| Crystal | Symmetry | Theory | Remark | Result |
|---|---|---|---|---|
| SiGe7 | Amm2 | r2SCAN | - | mean distance from Ge to its 4 nearest neighbours 2.453 Å |
| orthorhombic SiGeC₂ | Pmn2₁, No. 31 | r2SCAN | - | mean distance from Ge to its 4 nearest neighbours 1.962 Å |
| triclinic Zn₃Be₃Si₅GeAs₁₂ | P1, No. 1 | r2SCAN | - | mean distance from Ge to its 4 nearest neighbours 2.435 Å |
| monoclinic Si₅GeC₂Sn₂ | Cm, No. 8 | r2SCAN | - | mean distance from Ge to its 4 nearest neighbours 2.433 Å; mean distance from C to its 4 nearest neighbours 2.115 Å |
| triclinic SnPt₄Ge₃Se₄ | P1, No. 1 | HSE06 | - | mean distance from Ge to its 4 nearest neighbours 2.487 Å |
| triclinic Sc₄Si₃GeO₁₄ | P1, No. 1 | r2SCAN | - | mean distance from Ge to its 4 nearest neighbours 1.736 Å |
| monoclinic Zn₂Ge₂P₃Sb | C2, No. 5 | HSE06 | - | mean distance from Ge to its 4 nearest neighbours 2.414 Å |
| triclinic Fe₂Si₃Ge₅As₃P₅ | P1, No. 1 | r2SCAN | - | mean distance from Ge to its 4 nearest neighbours 2.379 Å |
| cubic SiGeC₄N₈ | P4̄3m, No. 215 | HSE06 | doubtful: two programs disagree under PBEsol | mean distance from Ge to its 4 nearest neighbours 1.765 Å |
| orthorhombic In₂Ag₃LiBa₂Ge₂ | Pmm2, No. 25 | r2SCAN | - | mean distance from Ge to its 4 nearest neighbours 2.716 Å |
| Sr4Ni2Pt6Si3Ge5 | Fmm2 | r2SCAN | - | mean distance from Ge to its 4 nearest neighbours 2.499 Å |
| monoclinic SnGe₃P₄ | C2/m, No. 12 | r2SCAN+D3(BJ) | - | mean distance from Ge to its 4 nearest neighbours 2.395 Å; mean distance from Sn to its 4 nearest neighbours 2.521 Å |
| monoclinic Sn₃SiGe₂N₈ | Cm, No. 8 | HSE06 | - | mean distance from Ge to its 4 nearest neighbours 1.972 Å; mean distance from Si to its 4 nearest neighbours 1.929 Å |
| monoclinic Si₄C₃Ge | Pm, No. 6 | r2SCAN | - | mean distance from Ge to its 4 nearest neighbours 2.259 Å |
| Si2GeO6 | Ima2 | r2SCAN | - | mean distance from Ge to its 4 nearest neighbours 1.734 Å |
| triclinic Si₃Ge₅O₁₆ | P1, No. 1 | r2SCAN | - | mean distance from Ge to its 4 nearest neighbours 1.737 Å |
| SnGe3Se8 | C2 | HSE06 | - | mean distance from Ge to its 4 nearest neighbours 2.368 Å |
| monoclinic SnBa₄GeO₈ | Pm, No. 6 | HSE06 | - | mean distance from Ge to its 4 nearest neighbours 1.768 Å; mean distance from Sn to its 4 nearest neighbours 1.954 Å |
| triclinic Zn₆SiGe₂O₁₂ | P1, No. 1 | r2SCAN | - | mean distance from Ge to its 4 nearest neighbours 1.753 Å |
| triclinic Ba₂SiGeTe₆ | P1, No. 1 | PBEsol | - | mean distance from Ge to its 4 nearest neighbours 2.601 Å |
| monoclinic AlLaGeO₅ | C2/c, No. 15 | HSE06 | - | mean distance from Ge to its 4 nearest neighbours 1.751 Å |
| monoclinic SnCd₂Ag₄GeS₈ | Pm, No. 6 | HSE06 | - | mean distance from Ge to its 4 nearest neighbours 2.231 Å; mean distance from Sn to its 4 nearest neighbours 2.400 Å |